The (112̄0) surface plane of InAl₄P₃Sb₂ (R3m) (6.2 Å thick film) was studied in WC, where its EA equals 4.79 eV. Mg substituting for Ag (next to 12 Ag) in AuAg₇ (Fm3̄m) (on 1 of 28 sublattice sites) was studied in r²SCAN+SOC, where its electronic DOS in a window of about ±0.4 eV centered on the Fermi energy equals 0.268 states/eV per atom. Ga substituting for Be in BeHgS₂ (P4̄m2) (on 1 of 8 sublattice sites) was studied in vdW-DF3-opt2, where its theoretical largest spacing between adjacent energy levels near the Fermi level equals 0.823 eV and its theoretical electronic gap between occupied and empty levels equals 0.000 eV. Within HSE12s, Hf substituting for Ti in Pb₂TiNbO₆ (P4/mmm) (on 1 of 4 sublattice sites) is found to have an electronic DOS in a window of about ±0.4 eV centered on the Fermi energy of 0.254 states/eV per atom. BaPdTe (I4₁md) was studied in r²SCAN+SOC, where its reciprocal of the direction-averaged inverse hole effective mass equals 0.263 m₀. Within HSE06, the (101) surface plane of Y₃Pt₂Ni (P4/mmm) (13.0 Å thick film) (remark: doubtful: it includes the strain energy of another functional's geometry) is found to have a surface energy of 1.37 J/m². The (101) surface plane of K₂MnCl₄Br₂ (I4/mmm) (17.0 Å thick film) was studied in PBEsol, where its IP equals 6.29 eV. Within PET-MAD-S 1.6 (machine-learned potential), a neutral As vacancy in a sheet of AsP (32-atom cell, P-rich) is found to have a defect formation enthalpy ΔH_f of 2.68 eV. The (101̄1) surface plane of YFe₆Si₆ (P6/mmm) (7.4 Å thick film) was studied in r²SCAN+rVV10, where its vacuum work function equals 4.70 eV. InGeTe₃ (P3̄1m) was studied in r²SCAN+D3(BJ), where its average electron effective mass equals 0.39 m₀. The (100) surface of TiCu2 (Cmcm) (7.9 Å film) was studied in PET-OMAD-S (machine-learned potential), where its surface energy equals 2.19 J/m². A thin (110)-oriented layer of CaSnO₃ (approximately 12 Å thick, indexed in the ordered unit cell, with Sr on the outermost Ca sites) was studied in PBEsol, where its mean distance to the closest neighbouring atom equals 2.092 Å, its geometric thickness (center to center of the outermost atoms) equals 11.34 Å and its nearest-neighbour distance from a substitution site to the rest of the slab equals 2.323 Å. Within HSE12, Sc3Ga4Ge2 (P-62m) is found to have an electronic DOS in a window of about ±0.2 eV centered on the Fermi energy of 0.297 states/eV per atom. A sheet of PtTeCl2 (P-1) (2 layers) was studied in rVV10, where its cleavage energy equals 0.43 J/m². Cd₄ZnSeTe₄ (R3m) was studied in SevenNet-0 (machine-learned potential), where its elastic constant C44 equals 9.54 GPa, its Poisson's ratio (Hill) equals 0.369, its longitudinal sound velocity v_l (polycrystalline) equals 3.011 km/s, its v_t (polycrystal) equals 1.373 km/s and its Debye temperature derived from elastic moduli equals 142.6 K. Within PBEsol, Te substituting for Ta in trirutile MgTa₂O₆ (on 1 of 8 sublattice sites) is found to have a cell length a of 4.730 Å, a unit-cell edge length c of 9.235 Å, a mean dopant–neighbour distance over the 6 closest atoms of 2.040 Å and a ΔV/V (per-atom volumes) of 0.646 %. A neutral Si vacancy (next to 3 C and 1 Ge) in Si4C3Ge (Pmn21) (32-atom cell, from the pure elements) was studied in PBEsol, where its defect formation enthalpy ΔH_f equals 0.50 eV. The (100) surface of YMn2Si2 (I4/mmm) (7.7 Å film) was studied in PBEsol, where its electronic DOS in a window of about ±0.2 eV centered on the Fermi energy equals 0.653 states/eV per atom, its degree of spin polarisation around E_F equals -19.24 % and its largest on-site spin moment equals 2.638 μB. Within MACE-MPA-0 (machine-learned potential), a neutral W vacancy in Nb₂WCo₉ (P4/mmm) (48-site supercell, all Δμ = 0 relative to the elemental phases) is found to have a defect formation enthalpy ΔH_f of 3.03 eV. Within r2SCAN, a Sr substitutional in alpha-Ti (P6₃/mmc) (doped with 5.56% strontium) is found to have a cell length a of 2.984 Å, a unit-cell edge length c of 4.722 Å, a mean dopant–neighbour distance over the 12 closest atoms of 3.069 Å and a ΔV/V (per-atom volumes) of 5.169 %. Within PBEsol, Fe₂As₂TeSe (P1̄) is found to have a formation energy from the elements of -0.38 eV/atom. Within HISS, Y₂Pd₄GaSn₃ (P4̄m2) is found to have an electronic DOS in a window of about ±0.4 eV centered on the Fermi energy of 0.388 states/eV per atom. A neutral Ag-on-Na antisite (site 2 of 2) in Na2AgPbCl6 (R3) (30-atom cell) was studied in r2SCAN, where its electronic DOS in a window of about ±0.4 eV centered on the Fermi energy equals 0.348 states/eV per atom. Within HSE06+D3, Mg₂SbAsSe₆ (R3) is found to have a theoretical density of 4.564 g cm⁻³, a mean distance to the closest neighbouring atom of 2.463 Å, a cell length a of 6.573 Å, a unit-cell edge length c of 20.98 Å, an average nearest-neighbor distance around Sb (CN = 4) of 2.488 Å and an average nearest-neighbor distance around As (CN = 4) of 2.379 Å.